a shorted capacitor of tetragonal (P4mm) KNbO3 (001) between Pd(001) electrodes, 17 cation planes thick, ending in KO, fcc Pd strained to fit the film, abrupt single-domain model, planes counted from the interface that the polarization points away from; r²SCAN+rVV10 (remark: not checked against measurements); g(EF) for cation layer 7: 3.3e-06 per eV per cation; g(EF) for cation layer 8: 4.7e-05 per eV per cation; g(EF) for cation layer 9: 3.3e-07 per eV per cation; g(EF) for cation layer 10: 4.6e-05 per eV per cation; g(EF) for cation layer 11: 6.1e-07 per eV per cation; g(EF) for cation layer 12: 0.00040 per eV per cation